Ba3AcInS6 (space group R-3c) was studied in r2SCAN+rVV10, where its magnitude of CQ(S) equals 9.67 MHz and its highest ν_NQR(S) equals 4.90 MHz.

C13H11BrN2O (space group P-1) was studied in r2SCAN+rVV10, where its magnitude of CQ(Br) equals 555 MHz and its highest ν_NQR(Br) equals 278 MHz.

Within DFT (r2SCAN), Ti4CoIr3 (space group I4/mmm) is found to have a magnitude of CQ(Co) of 15.6 MHz and a highest ν_NQR(Co) of 3.35 MHz.

Within r2SCAN+U, MnRhVO6 (space group P-31c) is found to have a magnitude of CQ(O) of 5.89 MHz and a highest ν_NQR(O) of 1.62 MHz.

CaGa2Al4 (space group P42/mnm) was studied in DFT (r2SCAN), where its magnitude of CQ(Ga) equals 4.71 MHz, its highest ν_NQR(Ga) equals 2.40 MHz, its principal EFG component Vzz at the Al site equals 0.55 ×10²¹ V/m², its aluminum electric field gradient (EFG) asymmetry parameter equals 0.67, its magnitude of CQ(Al) equals 1.94 MHz and its highest ν_NQR(Al) equals 0.542 MHz.

Within DFT (r2SCAN), CuCrHfS4 (space group P2/m) is found to have a magnitude of CQ(Hf) of 298 MHz and a highest ν_NQR(Hf) of 63.8 MHz.

Within r2SCAN+rVV10, C5H9BCl3CuNO3 (space group Cc) is found to have a magnitude of CQ(Cu) of 71.0 MHz, a highest ν_NQR(Cu) of 35.5 MHz, a principal EFG component Vzz at the B site of 2.96 ×10²¹ V/m², a boron electric field gradient (EFG) asymmetry parameter of 0.30, a magnitude of CQ(B) of 2.90 MHz and a highest ν_NQR(B) of 1.47 MHz.

Within DFT (r2SCAN), La2RuIr3Si4 (space group P-4m2) is found to have a magnitude of CQ(Ru) of 98.6 MHz and a highest ν_NQR(Ru) of 29.6 MHz.

Gd8CrTe13Cl (space group Cmc21) was studied in r2SCAN+rVV10, where its magnitude of CQ(Cl) equals 6.47 MHz and its highest ν_NQR(Cl) equals 3.63 MHz.

Cs3Na2I3Cl2 (space group I4/mmm) was studied in r2SCAN+rVV10, where its magnitude of CQ(Cl) equals 1.36 MHz and its highest ν_NQR(Cl) equals 0.682 MHz.

Within DFT (r2SCAN), Ti2NbPd8 (space group C2/m) is found to have a magnitude of CQ(Nb) of 22.0 MHz and a highest ν_NQR(Nb) of 3.52 MHz.

Within DFT (r2SCAN), BiMgSc2O6 (space group R3) is found to have a magnitude of CQ(Mg) of 2.25 MHz and a highest ν_NQR(Mg) of 0.674 MHz.

Within DFT (r2SCAN), Zr2NbSn (space group P4/mmm) is found to have a magnitude of CQ(Nb) of 56.3 MHz, a highest ν_NQR(Nb) of 9.39 MHz, a principal EFG component Vzz at the Sn site of -5.57 ×10²¹ V/m² and a tin electric field gradient (EFG) asymmetry parameter of 0.00.

ZnB2S4O16 (space group P21/c) was studied in DFT (r2SCAN), where its magnitude of CQ(B) equals 0.470 MHz and its highest ν_NQR(B) equals 0.248 MHz.

Within DFT (r2SCAN), NaCr3V2Se8 (space group C2/m) is found to have a magnitude of CQ(V) of 2.19 MHz and a highest ν_NQR(V) of 0.443 MHz.

MgPdGa (space group P-6m2) was studied in DFT (r2SCAN), where its magnitude of CQ(Pd) equals 25.4 MHz, its highest ν_NQR(Pd) equals 7.63 MHz, its principal EFG component Vzz at the Ga site equals 13.0 ×10²¹ V/m², its gallium electric field gradient (EFG) asymmetry parameter equals 0.00, its magnitude of CQ(Ga) equals 53.7 MHz and its highest ν_NQR(Ga) equals 26.9 MHz.